Within binary-encounter-Bethe (BEB) theory on Hartree-Fock orbitals with an ωB97M-V threshold, gaseous GeMe2Cl (name: chlorodimethylgermanium) (remark: this method missed its lab check) is found to have a peak total electron-impact ionization cross section of 12.5 Å².
Within r2SCAN+rVV10, the band of the antisymmetric Hf-F stretch of F bonded to two Hf (one mode per cell) on amorphous HfO2 slab bearing 6.7 F atoms per nm² of surface (lateral cell size 1.2 nm²) (remark: such values missed their lab check in r2SCAN+rVV10; one small patch, and a learned potential made the glass) is found to have a harmonic wavenumber of 390 cm-1.
CH3CH(CH2)O/Ti5Si3(0001) with mixed Si/Ti termination was studied in r2SCAN+rVV10//rev-vdW-DF2 (remark: the same calculation in rev-vdW-DF2 missed its lab check; run without spin, with rev-vdW-DF2's change with spin added; the program warned about an electronic state; some starts fell apart, so it may be short-lived), where its formation energy (against CH4(g), H2O(g) and H2(g)) equals 0.18 eV.
Within r²SCAN, an O atom (bonded to 2 In and 1 Ga; 3.05 Å from the defect) at an O vacancy holding one H (charge -1; as H on metal; the missing O was bonded to 1 In and 2 Ga; nearest metals Ga at 1.7 Å, In at 1.8 Å, Ga at 2.2 Å, Ga at 3.2 Å and Ga at 3.3 Å) in amorphous ternary oxide containing indium and gallium in a mole ratio of 1 to 5 (remark: not checked against measurements; a learned potential made the glass; metals trap two of the electrons, and in HSE06 such forms are almost never as stable as charge +1; without the cell's charged background, about 0.2 eV higher per unit of positive charge; with the core hole its sign may differ) is found to have an initial-state O 1s binding-energy shift (relative to its element's mean in the defect-free film) of -0.33 eV and an initial-state O 1s binding-energy shift (relative to the same atom without the defect) of -0.29 eV.